First-principles data

## SrCuC (space group P-1)
DFT (r2SCAN) results
calculated electronic band gap: 0.00 eV

## Ca4AuSb3 (space group P-31m)
DFT (r2SCAN) results
calculated electronic band gap: 0.60 eV